DFT results

With rev-vdW-DF2, we obtain for the elementary step CHNH* + * → HCN* + H* on tetragonal MoSi$_{2}$(112) with Si termination (remark: this method missed its lab check) an activation barrier from the adsorbed reactant of 1.03 eV.
Calculations on ring-opening reaction of cyclo[CH(O)CHCHCHCH]* to adsorbed CHCHCHCHCHO over Ni(111) with RPBE//rev-vdW-DF2 yield an activation barrier from the adsorbed reactant of 0.69 eV.
With RPBE//rev-vdW-DF2, we obtain for the reaction Rh(CH2CHCH2)2(CH2CHCH)* → Rh(CH2CHCH2)2* + CH2CHCH* on Rh(211) (remark: the saddle is mainly another motion than the bond's breaking) an activation barrier from the adsorbed reactant of 0.09 eV.
With RPBE//rev-vdW-DF2, we obtain for the reaction Ru(cyclo[C(CHCH3)CHCHCHCH])(EtCp)* → Ru(EtCp)* + cyclo[C(CHCH3)CHCHCHCH]* on Ru(0001) an activation barrier from the adsorbed reactant of 0.18 eV.